Simulation summary

According to r²SCAN molecular dynamics, the recoil ejection of P from the surface of clean InP(110) surface (kick 25° from the outward normal at a random open azimuth to the P atom, which has 3 P-In bonds to the surface and lies 0.01 Å below the highest atom, 1.47 nm² cell at 0 K, one trajectory after a recoil of 7.278 eV) has a normal component of the P kinetic energy after 109.46 fs of 0.26 eV.